Ta7Cr6, (10-11) film, about 8 Å thick, with Fe for the outermost Cr by WC => vacuum work function 3.79 eV
PtGeSb (P21/c), (001) surface, 11.7 Å film by DFT-PBEsol => vacuum work function 4.63 eV